Computed values

Task: estimate the PET-OMat-S (machine-learned potential) result for Ag2GeSSe2 in Cmc21.
Answer: bulk elastic modulus 44 GPa

Task: estimate the PET-OMat-S (machine-learned potential) result for ordered Ba0.25Sr0.75SbH in P1, No. 1.
Answer: bulk elastic modulus 30 GPa

In experiments on CuInSe2 (chalcopyrite, I-42d), the bulk modulus is 48 GPa.
Task: estimate the PET-MAD-S 1.6+D3(BJ) (machine-learned potential) result for CuInSe2 in C2, No. 5.
Answer: bulk elastic modulus 28 GPa

Q: What does SevenNet-0 (machine-learned potential) give for VIr3In2 in P4/mmm, No. 123?
A: The bulk elastic modulus is 184 GPa.